Computed values

At the MACE-MPA-0 (machine-learned potential) level, orthorhombic Mn2PAs in Pmn2_1, #31 shows a Voigt–Reuss–Hill shear modulus of 97.81 GPa, a Hill Young's modulus EH of 228.4 GPa, a ν (Hill average) of 0.168, a vL (polycrystal) of 5.948 km/s, a vt (polycrystal) of 3.758 km/s and a Debye temperature from elastic wave velocities of 524.5 K.
At the r²SCAN level, the (100) tetragonal TiSc4Sb5 surface in I4/mmm, #139 (8.1 Å film) shows a surface energy per unit area of 1.1 J/m².